First-principles data

Al2CO in I-42d, tetragonal, -2% uniaxial strain along [100] | DFT (r2SCAN) | cell volume per atom: 11.1 Å³ per atom